transition-state theory on r2SCAN+rVV10 (no better than guessing on published processes) predicts that the initial uptake of HfI4 after the inhibitor acetylacetone (enol) (100 Pa; a full layer wherever it stays) on bare Ru(0001) versus amorphous HfO2 with 6.7 OH per nm² (precursor at 10 Pa) (remark: this method missed its lab check on sticking probabilities; first steps on ideal surfaces, not a film's selectivity; one patch of a glass that a learned potential made; this approach missed its lab check on selectivity; uptake on HfO2 is rough; uptake on Ru(0001) is rough) has a log10 of the uptake rate ratio of Ru(0001) to HfO2 at 150 °C of 13.0, a log10 of the uptake rate ratio of Ru(0001) to HfO2 at 250 °C of 11.6 and a log10 of the uptake rate ratio of Ru(0001) to HfO2 at 350 °C of 9.9.